Compound	System	Theory	Remark	Coating-induced work function change [eV]
clean Cu(111)	ordered monolayer of the carboxylic acid C7HF5O2 (R-COOH → RCOO* + ½ H2, R = pentafluorophenyl), Γ = 3.04 molecules nm⁻², 1/cell	rev-vdW-DF2	this kind of calculation missed its lab check; such changes were mostly too negative	0.06